Simulation summary

When the reaction H2O* → OH* + H* on Si-terminated CoSi2(111) precovered with 5.4 SiCl per nm² (1.12 nm² cell) is calculated with r²SCAN+rVV10//rev-vdW-DF2 (remark: not checked against measurements), the surface reaction energy ΔE, each adsorbate in its own cell is -0.60 eV. When Al(CH3CH(CH2)CH3)3Cl* → Al(CH3CH(CH2)CH3)3* + Cl* on the Al/Co-terminated CoAl(110) surface is calculated with r²SCAN+rVV10//rev-vdW-DF2 (remark: this method puts whole depositions too far uphill; the slab's lower magnetic state isn't used), the surface reaction energy ΔE, each adsorbate in its own cell is -0.71 eV. We ran r²SCAN+rVV10 on the reaction Si-OH + HF → Si-F + H2O of one molecule with one Si-OH bond in amorphous SiO2 (OH/Si = 1/6, modeled as Si36O75H6) (averaged over 3 representative bonds) (remark: this method missed its lab check on reaction energies; the glass is a bond-switching model) and found that its net reaction energy (zero at infinitely separated molecule and glass, byproduct evolved as free gas, exothermic negative) is -0.28 eV. We ran rev-vdW-DF2 on the reaction B2* → 2 B* on Al-terminated Al3Ta(110) (remark: not checked against measurements) and found that its surface reaction energy ΔE, each adsorbate in its own cell is 1.67 eV. When the surface reaction CH2NH(a) → CH2N(a) + H(a) on the Si termination of HfSi(210) (unit cell axes b < c < a) is calculated with optB88-vdW//rev-vdW-DF2 (remark: not checked against measurements), the surface reaction energy ΔE, each adsorbate in its own cell is -0.21 eV. When the reaction Ta(HBr)NBr* → TaNBr* + HBr* on N-terminated ε-TaN(10-11) is calculated with rev-vdW-DF2 (remark: this method puts whole depositions too far uphill), the surface reaction energy ΔE, each adsorbate in its own cell is -0.37 eV. We ran RPBE//rev-vdW-DF2 on Al(CH3)2* → Al(CH3)* + CH3* on Rh(211) (remark: this method puts whole depositions too far uphill) and found that its surface reaction energy ΔE, each adsorbate in its own cell is -0.81 eV. We ran HSE06-D3(BJ)//r²SCAN+rVV10 on the reaction O-H* + HfI4 → O-HfI3* + HI at a full inhibitor layer of bis(dimethylamino)dimethylsilane (bound by SiMe2(NMe2)2 + H* → SiC4H12N* + C2H7N; 2.1 per nm²), less one molecule per cell, on amorphous SiO2 with 4.1×10¹⁴ OH/cm² (in-plane cell area 1.45 nm²) (remark: not checked against measurements; one patch of a glass that a learned potential made; the reference layer relaxed to a lower form; the separated products may be too high; the slab has a lower form) and found that its net reaction energy with reactants and products at infinite separation is -0.49 eV. We ran r²SCAN on r²SCAN+rVV10 geometries on the reaction Si-N + HBr → Si-Br + H-N of one molecule with one Si-N bond in a-SiN:H ([H] = 20 at.%, cell composition Si44N62H26) (attack at the Si of one SiN4 unit, 1.74 Å bond taken as typical, leaving N shared by 3 Si at 116° and 126° to this bond) (remark: the same calculation in r2SCAN+rVV10 missed its lab check on reaction energies; the glass is a bond-switching model; the molecule splits at another bond first) and found that its energy of reaction from the separated gas molecule and glass, negative when energetically favored is 1.53 eV. When the reaction H2O(g) → OH* + H* (dissociative adsorption; OH goes to the Al atom and H to the N atom) at two top atoms that surface each other across a trough (bare Al and bare N) on adsorbate-free AlN(10-10) (in-plane supercell area 1.23 nm²) is calculated with HSE06-D3(BJ)//r²SCAN+rVV10 (remark: not checked against measurements), the ΔE_rxn from the separated reactants to the product is -2.79 eV. When the reaction O-H* + SiH3Cl → O-SiH2Cl* + H2 on amorphous Al2O3 with 7.2×10¹⁴ OH/cm² (in-plane cell area 1.11 nm²) is calculated with rev-vdW-DF2//r²SCAN+rVV10 (remark: not checked against measurements; one patch of a glass that a learned potential made; other bonds change too; the slab has a lower form), the energy of the adsorbed products relative to the separated reactants is -1.11 eV, the net reaction energy with reactants and products at infinite separation is -1.08 eV and the desorption energy of the gaseous by-product is 0.03 eV. When the reaction Cu(acac)2 → Cu(acac)* + acac* (dissociative adsorption) on Mo(110) clean surface (in-plane supercell area 1.12 nm²) is calculated with rev-vdW-DF2//r²SCAN+rVV10 (remark: not checked against measurements), the ΔE_rxn from the separated reactants to the product is -5.73 eV. When the surface step NH3* + I* ⟶ NH2* + HI* on Al3Ti(110) terminated by Al is calculated with rev-vdW-DF2 (remark: not checked against measurements), the surface reaction energy ΔE, each adsorbate in its own cell is 1.05 eV. When CH2CC* + O* → CHCC* + OH* on Co(0001) is calculated with rev-vdW-DF2 (remark: not checked against measurements), the surface reaction energy ΔE, each adsorbate in its own cell is 0.43 eV. When CNH* → NH* + C* on Si-terminated NbSi2(10-12) is calculated with optB88-vdW//rev-vdW-DF2 (remark: not checked against measurements; the surface itself rearranges), the surface reaction energy ΔE, each adsorbate in its own cell is -0.53 eV. When the reaction Ru(dmpd)2 → C14H21Ru* + H* (by C-H scission; Ru(dmpd)2 = bis(2,4-dimethylpentadienyl)ruthenium) at a full inhibitor layer of bis(dimethylamino)dimethylsilane (bound by SiMe2(NMe2)2 → SiC6H17N2* + ½ H2; 1.9 per nm²), less one molecule per cell, on bare Ru(0001) (1.57 nm² cell) is calculated with r²SCAN+rVV10 (remark: not checked against measurements; a spectator ligand has slipped on or left its metal; the inhibitors move aside, over an unknown barrier), the energy of the adsorbed products relative to the separated reactants is -1.36 eV.